We ran HSE06 on a C vacancy near the interface of SiO2 on 4H-SiC(11-20) (2.2 Å into the 4H-SiC from interface 2, at a site bonded to 4 Si) (remark: one site in one model; a metastable level; the defect moves or rebonds away from this site; a charge may be bound only by the small cell; this method missed its lab check; includes rebonding) and found that its vertical transition level for charge -2 to -1 above the VBM of 4H-SiC is 2.57 eV, its relaxation energy after the vertical transition from charge -2 to -1 is 0.51 eV and its mass-weighted displacement ΔQ between charge states -1 and -2 is 14.5 amu^½ Å.